Computed values

| crystal | space group | system | theory | remark | result |
|---|---|---|---|---|---|
| interstitial Ru in a-Si:H with 10 at.% H | - | in charge state -1, E_F = (E_VBM + E_CBM)/2, averaged over the most favourable site per cell | HSE06 on r2SCAN geometries | not checked against measurements; a learned potential made the glass; an electronic state is unsure; the glass settled further in some cells | dissolution energy with respect to a free Ru atom -6.20 eV |
| gas-phase reaction Ta(OMe)5 + NH3 → Ta(NH2)(OMe)4 + MeOH | - | - | ωB97M-V//PBE0-D3(BJ) | not checked against measurements | ΔH(298 K) of reaction 45.9 kJ mol⁻¹; reaction Gibbs free energy at 298 K and 1 bar 41 kJ mol⁻¹; reaction Gibbs free energy at 500 K and 1 bar 38 kJ mol⁻¹; reaction Gibbs free energy at 700 K and 1 bar 34 kJ mol⁻¹ |
| the aqueous cleavage of the Si-Si bond of SiH2(OH)-SiF3 (a cluster model of silicon) by HF | - | 3 further explicit waters, etchant at 1 mol/L, associative path | PBE0-D3(BJ)/SMD//B3LYP-D4 | this method missed its lab check | G(product complex) − G(separated reactants) at 25 °C -85.9 kJ mol⁻¹ |
| interstitial H in a stack of amorphous HfO2 and amorphous SiO2 between TiN(001) electrodes with 1.7 more O per nm² | - | 2.3 Å from the electrode's outer plane at interface 2 (with the amorphous SiO2), 8.6×10¹³ per cm² | DFT-r2SCAN | one site in one model; not checked against measurements | defect formation energy at the electrode Fermi level, referenced to H2 molecules 0.10 eV |
| gaseous GeI3⁻ | - | singlet, anion of: triiodogermyl radical | ωB97X-D3(BJ) | - | E_ZPE 0.051 eV |
| cyclo-C(CH3)CH2CH2CH2CH_ads at the Ru(0001) surface | - | - | r2SCAN+rVV10//rev-vdW-DF2 | the same calculation in rev-vdW-DF2 missed its lab check | E_ad (negative = bound) -1.89 eV; formation energy referenced to gas-phase CH4 and H2 4.05 eV |
| amorphous indium gallium zinc oxide with an atomic ratio of In:Ga:Zn = 1:2:1 | - | Ga atom (bonded to 4 O; 3.29 Å from the defect) at interstitial H (charge -1; as H on metal; nearest metals Zn at 1.7 Å, Ga at 1.9 Å, Ga at 2.5 Å, Ga at 2.8 Å and Zn at 3.1 Å) | LAK on r2SCAN geometries | such values missed their lab check; a learned potential made the glass; usually not the lowest form at this charge; includes a lasting rearrangement of the glass | ⁷¹Ga quadrupolar coupling constant C_Q -11.6 MHz |
| a 6-atom Ir cluster on monolayer WSe2 | - | lowest form found, unreacted with the surface | rev-vdW-DF2 | the same calculation in r2SCAN+rVV10 missed its lab check; the program warned about an electronic state | binding energy per atom relative to isolated adatoms (positive = bound) 2.05 eV; ΔE for detaching one adatom to infinite separation on the surface 3.01 eV; energy per atom relative to the bulk metal 2.82 eV; E_b = (E_slab + n E_atom − E_cluster/slab)/n 4.89 eV; binding energy relative to separate adsorbed clusters of 3 and 3 atoms (positive if bound) 4.99 eV |
| cubic Cu | Fm-3m | isolated 5.01 nm thick (100) slab, 28-atomic-layer-thick film | PBEsol on rescaled r2SCAN geometries | - | N(E_F) 0.298 states/(eV atom) |
| interstitial hydrogen near the interface between amorphous Al2O3 and the underlying amorphous InGaZn4O7 | - | 1.7 Å deep in the amorphous InGaZn4O7 measured from interface #2, number of bonds: 1 to O for charge +1 e, 2 to Zn for charge -1 e | TASK | one site in one model; one charge is only metastable; its depth differs with its charge; the same calculation in HSE06 missed its lab check | E(+1/0) − E_V, with E_V of amorphous InGaZn4O7 4.45 eV |
| single gas-phase pair of neutral Nb and Ru atoms | - | CM-frame energies, classical scattering off the repulsive wall of the lowest electronic state found | scalar-relativistic r2SCAN | not checked against measurements | momentum transfer cross-section σ_mt at a collision energy of 100 eV 4.35 Å²; momentum transfer cross-section σ_mt at a collision energy of 300 eV 2.96 Å²; momentum transfer cross-section σ_mt at a collision energy of 1000 eV 1.75 Å²; momentum transfer cross-section σ_mt at a collision energy of 3000 eV 0.929 Å² |
| gas-phase reaction NH2CH2CH2NH2 → CH2CH2NH2 + NH2 | - | - | r2SCAN+rVV10//PBE0-D3(BJ) | not checked against measurements | enthalpy change for the reaction at 298 K 330.0 kJ mol⁻¹ |
| the gas-phase ion-pair formation e⁻ + SnMe2(NH2)2 → SnMe(NH2)2⁺ + CH3⁻ + e⁻ | - | - | r2SCAN-D4//ωB97X-D3(BJ) | not checked against measurements | 0 K thermochemical threshold energy 9.05 eV |
| a 4-atom Ti cluster on Ta(110) | - | lowest heaped or upright form | r2SCAN+rVV10 | its magnetic state differs between methods | shortest Ti-Ti internuclear distance in the cluster 2.70 angstrom; min. distance to a surface tantalum atom 2.62 angstrom; total Bader charge of the cluster 1.50 e; Hirshfeld-partitioned net spin moment on the supported cluster 5.7 μB; binding energy of the cluster to the surface, relative to the free cluster in the same frozen geometry (positive if bound) 10.78 eV |
| SiH2(NHtBu)2 adsorbed on a free sheet of graphene | - | coverage 0.77 per nm², intact | r2SCAN+rVV10 | - | adsorbate charge state from Bader charge analysis (net charge, electron gain negative) 0.00 e; work function change upon adsorption 0.19 eV |
| gas-phase dissociative ionization e⁻ + OSiMe3 → Si(O)Me2 + CH3⁺ + 2 e⁻ | - | parent molecule: trimethylsiloxyl radical | PBE0-D3(BJ)//ωB97X-D3(BJ) | not checked against measurements | 0 K thermochemical threshold energy 11.19 eV |